| Formula | Symmetry | Case | Method | Result |
|---|---|---|---|---|
| Sc2Ru3Co | R-3m, #166 | uniaxial strain ∥ [0001]: +2% | WC | magnetic moment 0.07 μ_B/atom |
| As2Se3 | - | two-dimensional crystal | LDA | minimum optical phonon frequency ω_min at the Γ point (imaginary modes negative) 51.07 1/cm |
| ZrRuFeSn | P-43m, #215 | - | SevenNet-l3i5 (machine-learned potential) | B0 178 GPa |
| MgCo2O3 | Cmmm, #65 | - | HISS | maximum site-projected spin moment 0.914 μ_B |